Simulation summary

PET-OMAD-S (machine-learned potential) run on WVSi2C4 (P3m1) finished: second-order elastic constant C44 = 44.05 GPa, VRH Poisson's ratio = 0.345, longitudinal wave velocity of the polycrystalline aggregate = 7.119 km s⁻¹, vt (polycrystal) = 3.466 km s⁻¹, elastic Debye temperature θD = 519.3 K
HISS run on CuRhZrSc (F-43m) finished: second-order elastic constant C44 = 48.62 GPa, VRH Poisson's ratio = 0.350, longitudinal wave velocity of the polycrystalline aggregate = 5.278 km s⁻¹, vt (polycrystal) = 2.532 km s⁻¹, elastic Debye temperature θD = 328.3 K
PET-OMat-S (machine-learned potential) run on Pt2Zr3Hf (P4mm) finished: second-order elastic constant C44 = 63.11 GPa, VRH Poisson's ratio = 0.340, longitudinal wave velocity of the polycrystalline aggregate = 4.201 km s⁻¹, vt (polycrystal) = 2.071 km s⁻¹, elastic Debye temperature θD = 255.4 K
MACE-MPA-0 (machine-learned potential) run on HgZnCo2Pt8 (I4/mmm) finished: second-order elastic constant C44 = 69.12 GPa, VRH Poisson's ratio = 0.359, longitudinal wave velocity of the polycrystalline aggregate = 4.130 km s⁻¹, vt (polycrystal) = 1.939 km s⁻¹, elastic Debye temperature θD = 262.6 K
PET-OMat-S (machine-learned potential) run on Hg5Se4Te (R3m) finished: second-order elastic constant C44 = 12.11 GPa, VRH Poisson's ratio = 0.337, longitudinal wave velocity of the polycrystalline aggregate = 2.769 km s⁻¹, vt (polycrystal) = 1.372 km s⁻¹, elastic Debye temperature θD = 144.4 K
PET-OMat-S (machine-learned potential) run on NiPt3Cu8 (P-3m1) finished: second-order elastic constant C44 = 50.62 GPa, VRH Poisson's ratio = 0.329, longitudinal wave velocity of the polycrystalline aggregate = 4.540 km s⁻¹, vt (polycrystal) = 2.290 km s⁻¹, elastic Debye temperature θD = 326.4 K
PET-OMAD-S (machine-learned potential) run on InAuZr (P6_3/mmc) finished: second-order elastic constant C44 = 19.70 GPa, VRH Poisson's ratio = 0.388, longitudinal wave velocity of the polycrystalline aggregate = 3.717 km s⁻¹, vt (polycrystal) = 1.590 km s⁻¹, elastic Debye temperature θD = 197.5 K
PET-OMat-S (machine-learned potential) run on Al2In3P5 (I-4m2) finished: second-order elastic constant C44 = 48.47 GPa, VRH Poisson's ratio = 0.268, empirically estimated Vickers hardness = 5.610 GPa, longitudinal wave velocity of the polycrystalline aggregate = 5.535 km s⁻¹, vt (polycrystal) = 3.116 km s⁻¹, elastic Debye temperature θD = 357.8 K
PBEsol run on Al6N2P3As (P3m1) finished: second-order elastic constant C44 = 38.85 GPa, VRH Poisson's ratio = 0.311, empirically estimated Vickers hardness = 6.366 GPa, longitudinal wave velocity of the polycrystalline aggregate = 7.312 km s⁻¹, vt (polycrystal) = 3.828 km s⁻¹, elastic Debye temperature θD = 493.8 K
SevenNet-l3i5 (machine-learned potential) run on Ti4WCo3 (P4/mmm) finished: second-order elastic constant C44 = 14.76 GPa, VRH Poisson's ratio = 0.436, longitudinal wave velocity of the polycrystalline aggregate = 4.856 km s⁻¹, vt (polycrystal) = 1.633 km s⁻¹, elastic Debye temperature θD = 229.8 K
HSE06 run on AgCuYCa (F-43m) finished: second-order elastic constant C44 = 25.19 GPa, VRH Poisson's ratio = 0.297, longitudinal wave velocity of the polycrystalline aggregate = 3.959 km s⁻¹, vt (polycrystal) = 2.125 km s⁻¹, elastic Debye temperature θD = 247.1 K
PET-OMat-S (machine-learned potential) run on CaPb2S3 (P-3m1) finished: second-order elastic constant C44 = 42.33 GPa, VRH Poisson's ratio = 0.262, longitudinal wave velocity of the polycrystalline aggregate = 4.004 km s⁻¹, vt (polycrystal) = 2.275 km s⁻¹, elastic Debye temperature θD = 254.3 K
LDA run on BeLiP (F-43m) finished: second-order elastic constant C44 = 60.97 GPa, VRH Poisson's ratio = 0.197, longitudinal wave velocity of the polycrystalline aggregate = 8.969 km s⁻¹, vt (polycrystal) = 5.509 km s⁻¹, elastic Debye temperature θD = 781.9 K
PET-OMAD-S (machine-learned potential) run on In3Cu3NbTa (P4mm) finished: second-order elastic constant C44 = 49.45 GPa, VRH Poisson's ratio = 0.309, longitudinal wave velocity of the polycrystalline aggregate = 4.401 km s⁻¹, vt (polycrystal) = 2.316 km s⁻¹, elastic Debye temperature θD = 301.1 K
PET-OMAD-S (machine-learned potential) run on TlLiO2 (P3m1) finished: second-order elastic constant C44 = 16.43 GPa, VRH Poisson's ratio = 0.355, longitudinal wave velocity of the polycrystalline aggregate = 4.020 km s⁻¹, vt (polycrystal) = 1.907 km s⁻¹, elastic Debye temperature θD = 272.6 K
MACE-MPA-0 (machine-learned potential) run on Zn4Fe2Mn (R-3m) finished: second-order elastic constant C44 = 35.99 GPa, VRH Poisson's ratio = 0.369, longitudinal wave velocity of the polycrystalline aggregate = 4.177 km s⁻¹, vt (polycrystal) = 1.905 km s⁻¹, elastic Debye temperature θD = 272.1 K
PET-OMat-S (machine-learned potential) run on NbHfC2 (R3m) finished: second-order elastic constant C44 = 80.08 GPa, VRH Poisson's ratio = 0.281, longitudinal wave velocity of the polycrystalline aggregate = 6.362 km s⁻¹, vt (polycrystal) = 3.509 km s⁻¹, elastic Debye temperature θD = 504.8 K
PET-OMat-S (machine-learned potential) run on NiRu3Sc2 (R-3m) finished: second-order elastic constant C44 = 62.48 GPa, VRH Poisson's ratio = 0.354, longitudinal wave velocity of the polycrystalline aggregate = 5.646 km s⁻¹, vt (polycrystal) = 2.680 km s⁻¹, elastic Debye temperature θD = 358.5 K
SevenNet-0+D3(BJ) (machine-learned potential) run on chalcopyrite ZnSiSb2 finished: second-order elastic constant C44 = 9.78 GPa, VRH Poisson's ratio = 0.431, longitudinal wave velocity of the polycrystalline aggregate = 3.679 km s⁻¹, vt (polycrystal) = 1.280 km s⁻¹, elastic Debye temperature θD = 144.1 K
MACE-MPA-0 (machine-learned potential) run on aluminium niobate (I4_1md) finished: second-order elastic constant C44 = 104.0 GPa, VRH Poisson's ratio = 0.285, longitudinal wave velocity of the polycrystalline aggregate = 8.272 km s⁻¹, vt (polycrystal) = 4.537 km s⁻¹, elastic Debye temperature θD = 683.0 K
PET-OMat-S (machine-learned potential) run on WTa3N4 (P-6m2) finished: second-order elastic constant C44 = 171.4 GPa, frequency of the highest optical mode at Γ in the computed cell = 581.6 cm⁻¹, VRH Poisson's ratio = 0.252, longitudinal wave velocity of the polycrystalline aggregate = 6.395 km s⁻¹, vt (polycrystal) = 3.680 km s⁻¹, elastic Debye temperature θD = 550.1 K
PET-MAD-S 1.6+D3(BJ) (machine-learned potential) run on AsAt3 (R-3) finished: second-order elastic constant C44 = 6.23 GPa, VRH Poisson's ratio = 0.229
PET-MAD-S 1.6+D3(BJ) (machine-learned potential) run on LaFClI (R3m) finished: second-order elastic constant C44 = 6.06 GPa, VRH Poisson's ratio = 0.279
PBEsol run on Al2MoHf3 (P-3m1) finished: second-order elastic constant C44 = 55.91 GPa, VRH Poisson's ratio = 0.308, longitudinal wave velocity of the polycrystalline aggregate = 4.634 km s⁻¹, vt (polycrystal) = 2.441 km s⁻¹, elastic Debye temperature θD = 309.4 K